DFT results

Task: estimate the r2SCAN result for cubic niobium(III) nitride (Fm$\bar{3}$m) (compressive loading in the [100] direction, uniaxial stress state) (remark: in r2SCAN the structure is unstable, or nearly so, even before it's strained).
Answer: true stress in compression at 0.8% strain 5.45 GPa, true stress in compression at 2% strain 14.3 GPa, true stress in compression at 4% strain 31.1 GPa, true stress in compression at 6% strain 53.4 GPa, true stress in compression at 8% strain 78.8 GPa and true stress in compression at 10% strain 110.8 GPa